Relaxed structures from a DFT study of Mg on Ga's site at the threading edge (a-type) dislocation in GaN (P63mc)

They can include metastable forms and reference structures, such as a clean host or a free molecule. Learned potentials proposed many of the starting structures, and made any amorphous part.

The defect in the dipole's cell (Ga339MgN340, charge +1, net moment 2 μB), relaxed in r2SCAN:
680
Lattice="27.1075 0 -0.0001 1.6682 27.6389 -0.0003 0 0 10.3674" pbc="T T T"
Ga 22.81 0.202 0.003
Ga 16.06 0.326 0.002
Ga 26.218 0.363 0.004
Ga 2.521 0.545 0.004
Ga 12.665 0.521 0.002
Ga 5.917 0.695 0.004
Ga 9.277 0.689 0.003
Ga 17.817 2.942 0
Ga 21.133 2.895 0
Ga 24.458 2.95 0.001
Ga 0.724 3.095 0.002
Ga 14.462 3.091 0
Ga 4.143 3.289 0.003
Ga 11.059 3.294 0.001
Ga 7.604 3.457 0.004
Ga 22.77 5.628 -0.001
Ga 18.03 8.431 0
Ga 21.158 8.375 0.001
Ga 24.294 8.405 0.001
Ga 27.406 8.524 0.003
Ga 14.94 8.567 0
Ga 3.331 8.737 0.004
Ga 11.93 8.779 0
Ga 19.634 11.176 0.001
Ga 22.705 11.153 0.002
Ga 25.765 11.248 0.003
Ga 16.596 11.312 0
Ga 1.662 11.46 0.002
Ga 4.603 11.765 -0.001
Ga 21.175 13.913 0.002
Ga 18.155 14.046 0
Ga 24.218 13.963 0.004
Ga 27.208 14.188 0.001
Ga 3.071 14.455 0.002
Ga 12.204 14.505 0
Ga 6.102 14.622 0.001
Ga 9.17 14.638 0.001
Ga 22.699 16.634 0.006
Ga 19.689 16.731 0.002
Ga 25.652 16.907 -0.001
Ga 1.519 17.171 0.003
Ga 13.759 17.239 0
Ga 4.557 17.344 0.003
Ga 7.636 17.412 0.002
Ga 10.716 17.375 0.002
Ga 26.971 19.883 0.005
Ga 2.937 20.057 0.004
Ga 12.322 20.107 0.001
Ga 6.06 20.155 0.003
Ga 9.198 20.171 0.002
Ga 4.364 22.845 0.001
Ga 7.612 22.91 0.001
Ga 10.85 22.891 0
Ga 22.774 25.066 0.001
Ga 26.277 25.264 0.006
Ga 2.579 25.452 0.004
Ga 5.936 25.59 0.002
Ga 9.253 25.631 0.002
Ga 12.57 25.563 0
Ga 21.235 19.207 0.139
N 18.028 8.441 1.95
N 27.41 8.535 1.95
N 14.934 8.583 1.948
N 3.339 8.753 1.943
N 11.918 8.798 1.939
N 6.159 9.159 1.898
N 9.108 9.188 1.893
N 19.639 11.194 1.942
N 22.703 11.169 1.942
N 16.605 11.334 1.943
N 25.756 11.266 1.943
N 1.653 11.477 1.942
N 13.613 11.542 1.941
N 4.584 11.787 1.93
N 10.682 11.823 1.927
N 7.63 11.928 1.925
N 21.18 13.944 1.933
N 24.204 13.991 1.936
N 18.175 14.081 1.937
N 27.193 14.203 1.939
N 15.194 14.299 1.94
N 3.052 14.474 1.939
N 12.219 14.524 1.937
N 6.092 14.634 1.937
N 9.174 14.649 1.936
N 22.686 16.699 1.924
N 19.719 16.806 1.929
N 25.648 16.908 1.933
N 16.762 17.053 1.939
N 1.508 17.187 1.943
N 13.769 17.255 1.94
N 4.549 17.354 1.943
N 7.634 17.418 1.942
N 10.721 17.384 1.942
N 21.262 19.587 1.925
N 24.076 19.57 1.904
N 18.393 19.792 1.935
N 26.994 19.893 1.945
N 15.392 19.981 1.94
N 2.946 20.063 1.946
N 12.317 20.112 1.945
N 6.062 20.155 1.947
N 9.197 20.172 1.947
N 20.486 22.477 1.906
N 24.96 22.493 1.944
N 19.451 0.149 1.97
N 22.804 0.161 1.974
N 16.06 0.297 1.968
N 26.216 0.326 1.968
N 2.519 0.513 1.967
N 12.664 0.496 1.967
N 5.915 0.676 1.972
N 9.275 0.673 1.972
N 17.819 2.92 1.965
N 21.132 2.873 1.964
N 24.455 2.921 1.966
N 0.725 3.065 1.966
N 14.461 3.066 1.966
N 4.143 3.259 1.971
N 11.057 3.268 1.97
N 7.602 3.453 1.985
N 19.517 5.626 1.959
N 22.771 5.618 1.959
N 16.252 5.711 1.961
N 26.048 5.691 1.962
N 2.27 5.848 1.967
N 12.939 5.876 1.966
N 5.689 6.119 1.98
N 9.528 6.151 1.978
N 21.158 8.381 1.95
N 24.296 8.412 1.95
N 17.326 22.608 1.953
N 28.232 22.697 1.951
N 4.372 22.833 1.955
N 14.078 22.783 1.954
N 7.612 22.899 1.955
N 10.845 22.883 1.955
N 22.796 24.995 1.993
N 19.322 25.158 1.972
N 26.283 25.226 1.972
N 2.581 25.423 1.964
N 15.915 25.374 1.961
N 12.564 25.546 1.962
N 5.935 25.569 1.963
N 9.251 25.615 1.964
Ga 19.467 2.006 2.593
Ga 22.796 2.016 2.595
Ga 16.11 2.139 2.593
Ga 26.172 2.162 2.596
Ga 2.47 2.346 2.599
Ga 12.721 2.334 2.597
Ga 5.9 2.528 2.602
Ga 9.303 2.527 2.601
Ga 21.14 4.717 2.593
Ga 17.866 4.764 2.593
Ga 24.421 4.762 2.594
Ga 0.637 4.895 2.597
Ga 14.559 4.901 2.594
Ga 4.03 5.086 2.603
Ga 11.177 5.1 2.6
Ga 7.597 5.308 2.64
Ga 16.433 7.549 2.594
Ga 19.575 7.465 2.594
Ga 22.735 7.457 2.595
Ga 25.892 7.526 2.596
Ga 1.906 7.665 2.598
Ga 13.337 7.695 2.594
Ga 4.93 7.871 2.597
Ga 10.334 7.899 2.593
Ga 21.164 10.214 2.594
Ga 24.257 10.245 2.595
Ga 18.082 10.277 2.594
Ga 15.042 10.425 2.594
Ga 27.322 10.371 2.596
Ga 3.222 10.591 2.595
Ga 12.05 10.638 2.591
Ga 6.14 10.953 2.596
Ga 9.135 10.976 2.594
Ga 19.641 13.019 2.592
Ga 22.703 12.99 2.593
Ga 25.756 13.094 2.594
Ga 16.621 13.172 2.591
Ga 1.648 13.315 2.593
Ga 13.637 13.387 2.59
Ga 4.613 13.601 2.596
Ga 10.667 13.637 2.594
Ga 7.638 13.728 2.595
Ga 21.173 15.753 2.589
Ga 24.222 15.803 2.591
Ga 18.168 15.911 2.587
Ga 27.211 16.032 2.592
Ga 15.203 16.143 2.589
Ga 3.075 16.302 2.595
Ga 12.212 16.353 2.592
Ga 6.108 16.453 2.595
Ga 9.171 16.469 2.594
Ga 22.652 18.502 2.581
Ga 19.764 18.644 2.577
Ga 25.63 18.715 2.594
Ga 16.834 18.898 2.587
Ga 1.472 19.021 2.595
Ga 13.819 19.092 2.59
Ga 4.53 19.183 2.594
Ga 7.635 19.247 2.593
Ga 10.743 19.214 2.592
Ga 18.886 21.585 2.559
Ga 26.708 21.708 2.593
Ga 15.651 21.805 2.575
Ga 2.793 21.888 2.59
Ga 12.435 21.943 2.587
Ga 6.011 21.986 2.59
Ga 9.225 22.004 2.59
Ga 20.996 24.196 2.613
Ga 24.614 24.305 2.602
Ga 17.552 24.429 2.578
Ga 28.044 24.519 2.593
Ga 14.198 24.615 2.586
Ga 4.294 24.664 2.592
Ga 7.603 24.734 2.592
Ga 10.892 24.718 2.59
Ga 22.791 26.889 2.595
Ga 19.389 27.011 2.585
Ga 26.216 27.065 2.596
Ga 15.986 27.208 2.591
Ga 2.523 27.254 2.595
Ga 5.915 27.408 2.595
Ga 12.605 27.387 2.593
Ga 9.262 27.458 2.595
Ga 7.642 8.429 2.72
Ga 23.788 21.232 2.726
N 16.438 7.546 4.54
N 19.576 7.467 4.542
N 22.736 7.46 4.542
N 25.89 7.528 4.541
N 1.898 7.661 4.537
N 13.349 7.687 4.534
N 4.912 7.855 4.528
N 10.358 7.879 4.524
N 7.646 8.148 4.515
N 21.164 10.206 4.536
N 24.263 10.236 4.537
N 18.076 10.264 4.536
N 15.033 10.405 4.535
N 27.333 10.355 4.536
N 3.237 10.571 4.534
N 12.039 10.617 4.531
N 6.158 10.908 4.513
N 9.12 10.933 4.51
N 19.632 13.001 4.529
N 22.71 12.976 4.53
N 16.604 13.148 4.531
N 25.775 13.073 4.531
N 1.669 13.293 4.534
N 13.62 13.362 4.532
N 4.632 13.574 4.527
N 10.652 13.61 4.525
N 7.64 13.704 4.522
N 21.172 15.724 4.519
N 24.245 15.775 4.521
N 18.15 15.879 4.522
N 27.225 16.015 4.531
N 15.192 16.12 4.532
N 3.089 16.28 4.533
N 12.2 16.331 4.532
N 6.114 16.436 4.532
N 9.167 16.451 4.531
N 22.696 18.432 4.491
N 19.742 18.575 4.499
N 25.61 18.715 4.526
N 16.844 18.878 4.53
N 1.466 19.005 4.538
N 13.821 19.074 4.536
N 4.529 19.172 4.539
N 7.634 19.238 4.539
N 10.742 19.203 4.538
N 18.913 21.582 4.546
N 15.659 21.802 4.542
N 2.781 21.891 4.549
N 12.438 21.943 4.546
N 6.007 21.99 4.547
N 9.224 22.007 4.546
N 19.466 2.033 4.559
N 22.8 2.042 4.559
N 16.106 2.175 4.556
N 26.175 2.196 4.557
N 2.473 2.383 4.562
N 12.717 2.369 4.561
N 5.903 2.556 4.571
N 9.299 2.553 4.571
N 21.142 4.734 4.552
N 17.867 4.782 4.552
N 24.422 4.783 4.552
N 0.636 4.923 4.555
N 14.561 4.926 4.553
N 4.031 5.12 4.565
N 11.177 5.131 4.564
N 7.601 5.326 4.598
N 23.519 21.324 4.551
N 26.658 21.71 4.554
N 20.996 24.234 4.583
N 24.614 24.323 4.571
N 17.553 24.458 4.552
N 28.039 24.538 4.558
N 14.197 24.634 4.552
N 4.291 24.684 4.555
N 10.891 24.734 4.553
N 7.602 24.751 4.553
N 22.791 26.913 4.569
N 19.384 27.059 4.553
N 26.219 27.098 4.561
N 15.982 27.243 4.557
N 2.524 27.288 4.558
N 5.917 27.436 4.56
N 12.601 27.414 4.559
N 9.262 27.482 4.56
Ga 19.448 0.181 5.189
Ga 22.806 0.192 5.187
Ga 16.051 0.338 5.187
Ga 26.217 0.362 5.188
Ga 2.521 0.545 5.188
Ga 12.661 0.525 5.186
Ga 5.916 0.696 5.187
Ga 9.276 0.69 5.186
Ga 17.818 2.943 5.184
Ga 21.132 2.894 5.185
Ga 24.455 2.946 5.185
Ga 0.724 3.095 5.186
Ga 14.461 3.094 5.184
Ga 4.143 3.289 5.187
Ga 11.058 3.296 5.184
Ga 7.604 3.457 5.188
Ga 19.519 5.633 5.182
Ga 22.769 5.627 5.183
Ga 16.258 5.718 5.18
Ga 26.042 5.702 5.182
Ga 2.261 5.857 5.18
Ga 12.948 5.882 5.177
Ga 5.691 6.131 5.178
Ga 9.525 6.165 5.174
Ga 18.03 8.432 5.184
Ga 21.158 8.376 5.184
Ga 24.294 8.405 5.185
Ga 27.406 8.523 5.186
Ga 14.941 8.568 5.184
Ga 3.331 8.736 5.188
Ga 11.93 8.78 5.184
Ga 6.191 9.112 5.172
Ga 9.083 9.142 5.169
Ga 19.634 11.178 5.185
Ga 22.705 11.154 5.186
Ga 25.764 11.248 5.186
Ga 16.597 11.315 5.183
Ga 1.662 11.458 5.185
Ga 13.607 11.523 5.182
Ga 4.604 11.764 5.183
Ga 10.668 11.802 5.181
Ga 7.633 11.911 5.182
Ga 21.175 13.918 5.185
Ga 24.218 13.965 5.186
Ga 18.159 14.054 5.183
Ga 27.21 14.184 5.185
Ga 15.181 14.279 5.182
Ga 3.072 14.454 5.185
Ga 12.205 14.506 5.183
Ga 6.102 14.622 5.185
Ga 9.17 14.638 5.184
Ga 22.7 16.644 5.184
Ga 19.699 16.75 5.184
Ga 25.659 16.897 5.186
Ga 16.752 17.036 5.182
Ga 1.522 17.169 5.186
Ga 13.76 17.239 5.184
Ga 4.558 17.343 5.187
Ga 7.637 17.412 5.186
Ga 10.718 17.374 5.185
Ga 24.038 19.597 5.185
Ga 18.42 19.774 5.193
Ga 26.981 19.881 5.186
Ga 15.405 19.969 5.187
Ga 2.943 20.057 5.188
Ga 12.323 20.106 5.185
Ga 6.063 20.155 5.187
Ga 9.2 20.171 5.186
Ga 24.902 22.49 5.187
Ga 17.324 22.626 5.191
Ga 28.216 22.707 5.184
Ga 4.369 22.846 5.185
Ga 14.087 22.792 5.183
Ga 7.614 22.91 5.185
Ga 10.849 22.891 5.184
Ga 22.804 25.04 5.206
Ga 19.285 25.237 5.199
Ga 26.283 25.263 5.192
Ga 15.911 25.403 5.187
Ga 2.581 25.454 5.188
Ga 5.936 25.59 5.186
Ga 9.253 25.632 5.186
Ga 12.565 25.564 5.184
Ga 21.26 19.256 5.33
Ga 20.427 22.548 5.343
N 17.818 2.924 7.148
N 21.133 2.876 7.148
N 24.455 2.922 7.149
N 0.725 3.065 7.15
N 14.458 3.071 7.149
N 19.517 5.626 7.143
N 22.771 5.619 7.143
N 16.251 5.712 7.145
N 26.048 5.691 7.145
N 12.938 5.878 7.149
N 18.028 8.44 7.133
N 21.158 8.381 7.134
N 24.296 8.411 7.134
N 27.411 8.535 7.133
N 14.933 8.583 7.132
N 3.339 8.753 7.127
N 11.917 8.799 7.122
N 6.159 9.159 7.081
N 9.107 9.188 7.077
N 19.639 11.192 7.125
N 22.704 11.167 7.126
N 16.604 11.333 7.126
N 25.757 11.264 7.127
N 1.653 11.477 7.126
N 13.612 11.542 7.124
N 4.584 11.787 7.113
N 10.681 11.824 7.111
N 7.63 11.928 7.108
N 21.179 13.938 7.117
N 24.207 13.985 7.119
N 18.172 14.075 7.12
N 27.192 14.204 7.124
N 15.194 14.299 7.124
N 3.052 14.474 7.123
N 12.219 14.524 7.121
N 6.092 14.634 7.12
N 9.174 14.649 7.12
N 22.691 16.679 7.103
N 19.713 16.79 7.11
N 25.646 16.912 7.12
N 16.761 17.053 7.121
N 1.507 17.188 7.126
N 13.768 17.256 7.124
N 4.548 17.354 7.127
N 7.634 17.418 7.126
N 10.721 17.384 7.125
N 21.269 19.533 7.127
N 24.065 19.576 7.106
N 18.399 19.79 7.112
N 26.99 19.893 7.126
N 15.394 19.983 7.125
N 2.944 20.063 7.13
N 12.318 20.112 7.129
N 6.061 20.155 7.131
N 9.197 20.172 7.131
N 24.936 22.486 7.147
N 17.32 22.61 7.136
N 28.222 22.694 7.139
N 4.369 22.832 7.139
N 14.077 22.783 7.137
N 7.611 22.899 7.139
N 10.844 22.882 7.139
N 2.58 25.422 7.148
N 15.91 25.378 7.147
N 12.563 25.546 7.146
N 5.934 25.568 7.147
N 9.25 25.615 7.147
N 19.448 0.156 7.157
N 22.805 0.165 7.154
N 16.051 0.313 7.15
N 26.216 0.326 7.151
N 2.518 0.512 7.151
N 12.661 0.498 7.151
N 5.915 0.676 7.156
N 9.274 0.673 7.156
N 4.143 3.259 7.155
N 11.056 3.269 7.154
N 7.602 3.453 7.168
N 2.27 5.848 7.151
N 5.689 6.119 7.164
N 9.527 6.152 7.161
N 20.541 22.46 7.183
N 22.806 25.008 7.165
N 19.291 25.207 7.152
N 26.282 25.225 7.155
Ga 19.467 2.011 7.778
Ga 22.798 2.019 7.779
Ga 16.106 2.148 7.78
Ga 26.172 2.162 7.78
Ga 2.47 2.346 7.783
Ga 12.72 2.336 7.781
Ga 5.9 2.528 7.786
Ga 9.302 2.527 7.785
Ga 21.141 4.718 7.778
Ga 17.866 4.766 7.777
Ga 24.422 4.763 7.778
Ga 0.637 4.895 7.78
Ga 14.557 4.904 7.778
Ga 4.03 5.086 7.787
Ga 11.176 5.101 7.784
Ga 7.597 5.308 7.824
Ga 16.433 7.549 7.778
Ga 19.575 7.466 7.778
Ga 22.736 7.457 7.778
Ga 25.893 7.526 7.78
Ga 1.906 7.665 7.782
Ga 13.336 7.696 7.778
Ga 4.93 7.871 7.781
Ga 10.334 7.899 7.777
Ga 21.164 10.213 7.778
Ga 24.257 10.244 7.779
Ga 18.081 10.276 7.778
Ga 15.041 10.424 7.777
Ga 27.323 10.37 7.78
Ga 3.222 10.591 7.779
Ga 12.05 10.638 7.775
Ga 6.14 10.953 7.78
Ga 9.134 10.976 7.778
Ga 19.639 13.016 7.775
Ga 22.704 12.988 7.776
Ga 25.758 13.09 7.778
Ga 16.619 13.17 7.774
Ga 1.648 13.316 7.777
Ga 13.637 13.387 7.774
Ga 4.613 13.601 7.779
Ga 10.667 13.637 7.778
Ga 7.638 13.729 7.779
Ga 21.172 15.746 7.77
Ga 24.227 15.794 7.775
Ga 18.164 15.904 7.769
Ga 27.211 16.035 7.777
Ga 15.202 16.143 7.773
Ga 3.074 16.302 7.778
Ga 12.212 16.353 7.776
Ga 6.107 16.453 7.779
Ga 9.171 16.469 7.778
Ga 22.658 18.472 7.767
Ga 19.762 18.625 7.761
Ga 25.624 18.724 7.781
Ga 16.836 18.898 7.774
Ga 1.468 19.022 7.778
Ga 13.82 19.093 7.775
Ga 4.528 19.183 7.778
Ga 7.634 19.247 7.777
Ga 10.743 19.215 7.776
Ga 18.895 21.582 7.784
Ga 26.686 21.704 7.777
Ga 15.651 21.807 7.773
Ga 2.787 21.888 7.774
Ga 12.434 21.943 7.772
Ga 6.009 21.986 7.774
Ga 9.224 22.004 7.774
Ga 20.978 24.232 7.798
Ga 24.609 24.308 7.789
Ga 17.553 24.433 7.773
Ga 28.041 24.517 7.778
Ga 14.196 24.615 7.773
Ga 4.292 24.663 7.776
Ga 7.602 24.734 7.776
Ga 10.891 24.718 7.775
Ga 22.792 26.896 7.782
Ga 19.377 27.031 7.787
Ga 26.215 27.065 7.779
Ga 15.984 27.211 7.778
Ga 2.522 27.253 7.779
Ga 5.915 27.408 7.779
Ga 12.604 27.387 7.777
Ga 9.262 27.458 7.779
Ga 7.642 8.429 7.903
Ga 23.681 21.254 7.881
N 19.466 2.038 9.743
N 22.805 2.052 9.743
N 16.106 2.172 9.742
N 26.176 2.197 9.741
N 2.473 2.383 9.745
N 12.717 2.366 9.745
N 21.142 4.736 9.736
N 17.867 4.783 9.736
N 24.424 4.786 9.736
N 0.637 4.923 9.738
N 14.561 4.924 9.737
N 4.031 5.12 9.749
N 11.177 5.13 9.747
N 16.437 7.546 9.723
N 19.576 7.467 9.726
N 22.736 7.461 9.726
N 25.891 7.529 9.725
N 1.898 7.662 9.721
N 13.348 7.685 9.718
N 4.912 7.855 9.712
N 10.357 7.878 9.707
N 7.645 8.148 9.699
N 21.164 10.205 9.72
N 24.263 10.236 9.72
N 18.075 10.262 9.719
N 15.032 10.403 9.718
N 27.334 10.356 9.72
N 3.237 10.572 9.718
N 12.038 10.616 9.715
N 6.158 10.908 9.697
N 9.12 10.932 9.694
N 19.631 12.997 9.713
N 22.711 12.974 9.714
N 16.601 13.143 9.714
N 25.775 13.073 9.715
N 1.667 13.295 9.717
N 13.618 13.36 9.716
N 4.631 13.575 9.711
N 10.651 13.609 9.709
N 7.639 13.704 9.706
N 21.171 15.718 9.703
N 24.245 15.772 9.705
N 18.141 15.866 9.706
N 27.219 16.022 9.715
N 15.186 16.113 9.715
N 3.086 16.282 9.717
N 12.198 16.33 9.716
N 6.112 16.436 9.716
N 9.166 16.451 9.715
N 22.692 18.419 9.679
N 19.717 18.544 9.684
N 25.589 18.733 9.711
N 16.828 18.858 9.714
N 1.457 19.007 9.722
N 13.816 19.073 9.72
N 4.525 19.173 9.723
N 7.632 19.238 9.722
N 10.74 19.203 9.722
N 23.401 21.361 9.737
N 18.886 21.523 9.719
N 26.628 21.709 9.737
N 15.661 21.804 9.734
N 2.771 21.891 9.733
N 12.438 21.944 9.73
N 6.004 21.99 9.731
N 9.223 22.007 9.73
N 21.047 24.323 9.732
N 17.575 24.45 9.742
N 28.035 24.538 9.742
N 14.202 24.633 9.738
N 4.29 24.683 9.739
N 10.892 24.734 9.737
N 7.602 24.751 9.737
N 26.221 27.101 9.744
N 15.986 27.238 9.742
N 2.524 27.287 9.742
N 5.917 27.436 9.744
N 12.601 27.413 9.743
N 9.262 27.482 9.744
N 5.903 2.556 9.755
N 9.299 2.553 9.754
N 7.602 5.325 9.782
N 24.606 24.334 9.756
N 22.81 26.947 9.754
N 19.383 27.052 9.752
Mg 20.81 22.331 10.231
Ga 19.447 0.182 10.365
Ga 19.519 5.633 10.366
Ga 16.258 5.718 10.364
Ga 26.043 5.703 10.366
Ga 2.262 5.857 10.364
Ga 12.948 5.88 10.361
Ga 5.691 6.131 10.362
Ga 9.525 6.164 10.358
Ga 6.191 9.113 10.356
Ga 9.083 9.141 10.353
Ga 13.606 11.521 10.366
Ga 10.667 11.801 10.365
Ga 7.633 11.911 10.366
Ga 15.178 14.275 10.365
Ga 16.745 17.029 10.365
Ga 24.008 19.619 10.355
Ga 18.403 19.775 10.36
Ga 15.404 19.97 10.365
Ga 24.868 22.496 10.354
Ga 17.387 22.599 10.354
Ga 28.201 22.706 10.363
Ga 14.094 22.791 10.365
Ga 19.361 25.18 10.361
Ga 15.931 25.39 10.365
